According to DFT (PBEsol), BaAu₂Si in I4₁/amd has a volume of 28 Å³/atom.
According to DFT (PBEsol), Hf₂Nb₂Ta₃TiC₈ in P1 has a volume of 11 Å³/atom.
According to DFT (PBEsol), VB₃ in C2/m has a volume of 8 Å³/atom.
At the PET-MAD-S 1.6 (machine-learned potential) level, Pd₈SnSb₂ in C2/m shows a volume of 17 Å³/atom.
According to r2SCAN meta-GGA, CsAu2As in Cmcm has a volume of 33 Å³/atom.
At the DFT (PBEsol) level, Y₄Ru₂Ag in R-3m shows a volume of 22 Å³/atom.
According to rVV10, ordered GaSe₀.₅S₀.₅ in P2/m has a volume of 24 Å³/atom.
At the r2SCAN meta-GGA level, Cu₂InS₃ in Cm shows a volume of 20 Å³/atom.
According to r2SCAN meta-GGA, Yb2CoNi3Si4 in C222 (remark: doubtful) has a volume of 15 Å³/atom.
At the r2SCAN+D3(BJ)-ATM level, BaPdAgZn in R3m shows a volume of 24 Å³/atom.
At the DFT (PBEsol) level, VAu in P2₁/m shows a volume of 15 Å³/atom.
According to DFT (PBEsol), HfCo₆Ga₅ in Cmmm has a volume of 12 Å³/atom.